crystal, symmetry, method, remark, result
ScTi2N3, Immm, PET-MAD-S 1.6 (machine-learned potential), -, bulk elastic modulus 247 GPa
Ca2AuGa, Amm2, SevenNet-l3i5 (machine-learned potential), doubtful: it relaxed to a cell whose proportions differ from the given one's by over 8%, atomic volume 26.8 Å^3/atom